{"formula": "rhombohedral TaNb3W3Mo intermetallic", "sg": "R3m, no. 160", "case": "neutral molybdenum antisite on the niobium site (Mo_Nb) (next to 6 Nb and 2 W), 32-atom cell", "xc": "WC", "average DOS within approximately ±0.4 eV of the Fermi level [states/eV per atom]": 0.669}
{"formula": "trigonal calcium palladium gallium germanide Ca3PdGa3Ge2", "sg": "P31m, no. 157", "case": "silicon substitutional on germanium (Si_Ge), 1 in 6", "xc": "HSE06", "average DOS within approximately ±0.4 eV of the Fermi level [states/eV per atom]": 0.285}
{"formula": "tetragonal barium copper tungsten oxide Ba2CuWO6", "sg": "I4/mmm, no. 139", "case": "neutral oxygen vacancy defect (Vac_O) (5-fold site), 30-atom cell", "xc": "PBEsol", "average DOS within approximately ±0.4 eV of the Fermi level [states/eV per atom]": 0.197, "total spin moment ms of the cell [μB]": 0.019, "maximum local spin moment [μB]": 0.347}
{"formula": "orthorhombic Y3Ir intermetallic", "sg": "Pnma, no. 62", "xc": "PBEsol", "average DOS within approximately ±0.4 eV of the Fermi level [states/eV per atom]": 1.031}
{"formula": "rhombohedral strontium lanthanum scandium selenide Sr3La3ScSe8", "sg": "R-3m, no. 166", "xc": "WC", "average DOS within approximately ±0.4 eV of the Fermi level [states/eV per atom]": 0.373}
{"formula": "triclinic ordered Zr0.75Ti0.25N", "sg": "P-1, no. 2", "xc": "LDA", "average DOS within approximately ±0.4 eV of the Fermi level [states/eV per atom]": 0.380}
{"formula": "hexagonal SrAu3Zn2 intermetallic", "sg": "P6/mmm, no. 191", "case": "lithium substitutional on zinc (Li_Zn), 8.33% Li", "xc": "BEEF-vdW", "average DOS within approximately ±0.4 eV of the Fermi level [states/eV per atom]": 0.387}
{"formula": "orthorhombic palladium tin phosphide Pd2SnP", "sg": "Pnma, no. 62", "xc": "r2SCAN+SOC", "average DOS within approximately ±0.4 eV of the Fermi level [states/eV per atom]": 0.277}
{"formula": "Y3IrPtAgIn3", "sg": "P3", "case": "neutral Ag-on-In antisite, 27-atom cell", "xc": "HSE06", "average DOS within approximately ±0.4 eV of the Fermi level [states/eV per atom]": 0.459}
{"formula": "orthorhombic Rh2UB2C", "sg": "Fmmm, no. 69", "xc": "AM05", "average DOS within approximately ±0.4 eV of the Fermi level [states/eV per atom]": 1.086, "spin polarization ratio near the Fermi energy [%]": 56.05, "maximum local spin moment [μB]": 1.684}
{"formula": "tetragonal titanium vanadium nitride TiV2N", "sg": "P4/nmm, no. 129", "case": "manganese substitutional on titanium (Mn_Ti), 1 in 8", "xc": "PBEsol", "average DOS within approximately ±0.4 eV of the Fermi level [states/eV per atom]": 0.826, "spin polarization ratio near the Fermi energy [%]": 3.54, "total spin moment ms of the cell [μB]": 1.805, "maximum local spin moment [μB]": 2.019}
{"formula": "Hf2MoN3", "sg": "P-6m2", "xc": "HSE06", "average DOS within approximately ±0.4 eV of the Fermi level [states/eV per atom]": 0.410}